DFT results

According to RPBE on r²SCAN geometries, dissolved Pt in HfN [Fm-3m] (chemical-potential range limited by precipitation of the pure elements or by vacancies forming spontaneously, without other compounds as competing phases) (remark: the same calculation in r2SCAN missed its lab check) has an equilibrium activation energy Q for diffusion via Hf vacancies in the Hf-rich limit, measured from its lowest-energy site of 4.69 eV, an equilibrium activation energy Q for diffusion via N vacancies in the Hf-rich limit, measured from its lowest-energy site of 3.05 eV, an equilibrium activation energy Q for diffusion via Hf vacancies in the N-rich limit, measured from its lowest-energy site of 2.67 eV and an equilibrium activation energy Q for diffusion via N vacancies in the N-rich limit, measured from its lowest-energy site of 4.10 eV.